r²SCAN run on diffusion of the interstitial C along the coincidence interface of Al3Sc(111) with Ti(0001), matched at 1:4 surface cells, rotated by 0°, Ti strained by -1.6% and -1.6% (remark: this method missed its lab check; an idealized interface; the defect probably lies lower away from the interface) finished: segregation energy from the same defect in bulk Al3Sc (negative if bound) = -1.43 eV